Simulation summary

The band of the O-H stretch of weakly hydrogen-bonded OH bonded to Si (the higher in wavenumber of 2 such; one mode per cell) at the reacting site after the step O-H* + MoCl5 → O-MoCl4* + HCl on α-cristobalite SiO2(101) with 4.9 single silanols per nm² (1.6 nm² cell) was studied in DFT (PBEsol) (remark: not checked against measurements; the product may have lower forms), where its IR band intensity per simulation cell (electric field along the surface normal) equals 6.3 km/mol.
Within DFT (r2SCAN), substitutional Ta on the Nb site (TaNb) in Nb₂N in P3̄1m (remark: not checked against measurements) is found to have a Ta impurity formation energy, referenced to bulk Ta and bulk Nb of 0.01 eV.
Within HISS, substitutional Ti on the Al site (TiAl) in wurtzite AlN (total spin moment of 1 μB in the 0 charge state and 2 μB in the -1 charge state) (remark: such values missed their lab check) is found to have a vertical emission energy for recombination of a conduction band electron with the defect in charge state 0 of 0.44 eV, a Franck-Condon photoionization energy for electron release from charge -1 of 2.21 eV, a classical (Franck-Condon) emission energy for radiative hole capture at charge -1 of 4.41 eV and a vertical photoionisation energy for hole release from charge state 0 of 6.17 eV.
Within HSE06 ΔSCF on r²SCAN+rVV10 geometries, a surface F atom (bonded to Hf, and to Al of the adsorbate; 0.1 Å above the adsorbate-free surface's top heavy atom; one of 2 alike) beside reacted AlHMe2 (split into CH3Al (on F) and CH4 (with no bond to the surface)) on surface-fluorinated (1̄11)-oriented monoclinic HfO₂ (fluorine areal density 18.3 nm⁻²) (surface coverage 0.76 nm⁻²) (remark: its lab check passed, but had no case like this; the surface is metastable, as it has a lower form; other products may be lower) is found to have a BE(F 1s) relative to E_vac of the surface prior to adsorption (single-line experimental calibration) of 693.90 eV.
Within HSE06 on r²SCAN geometries, an O atom (bonded to 2 In and 2 Zn; 3.93 Å from the defect) at an O vacancy holding two H (charge 0; as two H on metals; the missing O was bonded to 2 In, 1 Ga and 1 Zn; nearest metals Zn at 1.7 Å, Ga at 2.0 Å, In at 2.8 Å, In at 2.8 Å and In at 3.2 Å) in amorphous indium gallium zinc oxide with an atomic ratio of In:Ga:Zn = 3:2:1 (remark: such values missed their lab check; a learned potential made the glass; includes a lasting rearrangement of the glass) is found to have a ¹⁷O quadrupolar coupling constant C_Q of -3.24 MHz.
An interstitial Br atom (Brᵢ) in tetragonal GeO₂ (most stable configuration on the diffusion path) was studied in DFT (PBEsol) (remark: a rival form or path lies close; not checked against measurements), where its relaxation volume in charge state -1 with the Fermi level at the valence band maximum equals 24.6 Å3 and its relaxation volume for q = -1, EF at the CBM equals 16.4 Å3.
Within DFT (PBEsol), diffusion of the pair of substitutional Mn and a vacancy on Al sites in bulk θ-CuAl2 (remark: not checked against measurements) is found to have an E_mig of 0.78 eV.
Within HSE06-D3(BJ)//r²SCAN+rVV10, the etch step (*Ge)GeH(OH)2 + HF(g) → *GeH + GeHF(OH)2(g) (HF breaking the last Ge-Ge back bond) on Ge(111) surface with each topmost Ge atom bonded to one H atom (A_cell = 1.25 nm²) (remark: its k-points omit Γ, so the gap may be too wide) is found to have a theoretical E_gap (thin slab, incl. surface states, before reaction) of 1.82 eV, a position of the slab's highest filled level prior to reaction, with the vacuum level set to zero of -4.92 eV, a pre-reaction lowest unoccupied energy level of the slab with respect to vacuum of -3.10 eV, a theoretical Eg of the thin slab at the TS, surface states included of 1.83 eV, a theoretical thin-slab band gap including surface states after the reaction step and removal of any gaseous product of 1.82 eV and a slab HOMO energy vs. vacuum after reaction, with any gas-phase product removed of -4.87 eV.